{"formula": "amorphous SiO₂ surface bearing 4.1 OH groups per nm²", "case": "reaction C3H9OSi* + H* → C3H10OSi at a full inhibitor layer of (diethylamino)trimethylsilane (bound by SiMe3(NEt2) + H* → SiC3H9* + C4H11N; 2.8 per nm²), 1.45 nm² cell", "xc": "transition-state theory on optB88-vdW//r2SCAN+rVV10", "remark": "r2SCAN+rVV10 missed its lab check on layers' densities and losses; a lower path may exist; an unconfirmed saddle; one patch of a glass that a learned potential made; the loss may only thin the layer; the slab has a lower form; with estimated vibrations", "log10 of the net rate per site in s⁻¹, ignoring competing reactions (150 °C)": -6.0, "log10 of the net rate per site in s⁻¹, ignoring competing reactions (250 °C)": -1.4, "log10 of the net rate per site in s⁻¹, ignoring competing reactions (350 °C)": 1.2, "log10 of the net rate per site in s⁻¹, ignoring competing reactions (450 °C)": 2.9}
{"formula": "β-Si3N4(0001) with 6.0 OH and 6.0 NH per nm²", "case": "reaction Mo(C6H6)2 → Mo(C6H6)* + C6H6, 1.50 nm² cell, gas at 10 Pa", "xc": "transition-state theory on HSE06-D3(BJ)//r2SCAN+rVV10", "remark": "r2SCAN+rVV10 missed its lab check on sticking probabilities; a lower path may exist; a structure isn't fully relaxed; an upper limit; from a constrained structure, not a true saddle; the final products' energy is unknown; the product isn't quite the equation's; the slab has a lower form; with estimated vibrations", "log10 of the net rate per site in s⁻¹, ignoring competing reactions (150 °C)": -26.2, "log10 of the net rate per site in s⁻¹, ignoring competing reactions (250 °C)": -21.2, "log10 of the net rate per site in s⁻¹, ignoring competing reactions (350 °C)": -17.8, "log10 of the net rate per site in s⁻¹, ignoring competing reactions (450 °C)": -15.3}